Computed values

- Ge monovacancy in the vicinity of the Si0.75Ge0.25(110)/SiO2 interface with Si0.75Ge0.25 epitaxially strained to Si, 8.7 Å from interface 1 on the Si0.75Ge0.25 side, at a site with 2 Ge and 2 Si nearest neighbours: HISS (remark: one site in one model; one charge is only metastable; the same calculation in HSE06 missed its lab check) transition level above valence band of Si0.75Ge0.25 (+2/+1) -0.17 eV, transition level above valence band of Si0.75Ge0.25 (-1/-2) 1.19 eV, transition level above valence band of Si0.75Ge0.25 (-2/-3) 1.46 eV